Computed values

[PBEsol ΔSCF on r2SCAN+rVV10 geometries] bare TiN(100), surface Ti atom (bonded to 5 N, and to O of the adsorbate; 0.2 Å above the adsorbate-free surface's top heavy atom) beside the adsorbed product of the step MoO2Cl2 → MoO2Cl* + Cl*, coverage 0.86 per nm² (remark: its lab check passed, but had no case like this; the product may have lower forms): Ti 2p3/2 relative binding energy (substrate line set to zero) = 0.53 eV
[r2SCAN ΔSCF on r2SCAN+rVV10 geometries] hydroxylated anatase TiO₂(001) at a terminal OH coverage of 4.7 nm⁻², surface Ti atom (bonded to 5 O, and to O of the adsorbate; 1.5 Å below the adsorbate-free surface's top heavy atom) beside the adsorbed product of the step O-Ti(OiPr)3* + H2O → O-Ti(OH)(OiPr)2* + iPrOH (earlier: Ti(OiPr)4 binds at O-H and loses OiPr as iPrOH), at a coverage of 0.78/nm² (remark: its lab check passed, but had no case like this; the real surface's full reconstruction is left out; the product may have lower forms; less sure for a transition metal in a compound): Ti 2p3/2 relative binding energy (substrate line set to zero) = -0.21 eV, Ti 2p3/2 CLS in the initial-state approximation, relative to the substrate peak = -0.28 eV, final-state contribution to the Ti 2p3/2 core-level shift relative to the substrate peak = 0.07 eV
[PBEsol ΔSCF on r2SCAN+rVV10 geometries] clean (001) face of TiSi₂ in the C54 structure, surface Ti atom (bonded to 8 Si, and to 2 F and W of the adsorbate; 0.2 Å above the adsorbate-free surface's top heavy atom) beside intact adsorbed WF6, at a coverage of 0.64/nm² (remark: its lab check passed, but had no case like this; the thin slab distorts; the surface is metastable, as it has a lower form; at best metastable, as a reacted form is lower): Ti 2p3/2 relative binding energy (substrate line set to zero) = 0.98 eV